DFT results

With r²SCAN+rVV10, we obtain for a Pca2_1 Hf0.5Zr0.5O2 (011) slab in vacuum (8 cation layers) (polar c axis, layer-by-layer Hf/Zr ordering, OH⁻ and H⁺ adsorbed on the positive and negative faces respectively, each at 2 per 37 Å²) (remark: not checked against measurements; sensitive to the arrangement of H) a vacuum level of the positively polarized surface relative to the negatively polarized surface of 0.85 eV.

Calculations on a Pca2_1 HfO2 (101) slab in vacuum (8 cation layers) (c as the polar axis, 1 O removed from each side per 36 Å² cell, 2 F added for every O removed) with r²SCAN on r²SCAN+rVV10 geometries (remark: not checked against measurements; it may have no barrier to the lower form; only metastable) yield a vacuum level of the positively polarized surface relative to the negatively polarized surface of -2.35 eV.

Calculations on a free-standing (111) film of 5 cation layers cut from polar orthorhombic (Pca21) ZrO2 (polar axis c, with 4 H2O taken up on each face and 1 × (H⁺ taken off on the positive face and H⁺ added on the negative face) per 46 Å² cell) with r²SCAN+rVV10 (remark: not checked against measurements; some molecules are loosely bound and turn easily; sensitive to the arrangement of H) yield a vacuum level of the positively polarized surface relative to the negatively polarized surface of 0.83 eV and an IP − IP_bare (each from the bulk valence band edge and averaged over both faces) of -1.60 eV.